DFT results

outward diffusion of O at the Ni-terminated δ-Ni2Si(100) surface (axes b < a < c, 1.9 O atoms/nm², from its most stable site 2.15 to 4.3 Å deep to that up to 2.15 Å deep) was studied in BEEF-vdW on rescaled rev-vdW-DF2 geometries (remark: not checked against measurements; a lower route may have been missed; not the effective barrier, as the route passes a lower minimum that would trap the atom), where its saddle-point energy relative to the initial site, ZPE not included equals 1.06 eV.